{"formula": "pristine C54 TiSi2(001)", "case": "Ti atom (in C6H18N3Ti; bonded to 3 N and H, and to 2 Si of the surface) of reacted TiCp(NMe2)3 (split into C6H18N3Ti (on Si and Ti) and C5H5 (on Ti)), θ = 0.64 nm⁻²", "xc": "RPBE ΔSCF on r2SCAN+rVV10 geometries", "remark": "its lab check passed, but had no case like this; the thin slab distorts; the surface is metastable, as it has a lower form; its calibration, in a metal, may not carry over; other products may be lower; less sure for a transition metal in a compound", "Ti 2p3/2 core-level binding energy relative to EF (calibrated against one experimental peak) [eV]": 454.46}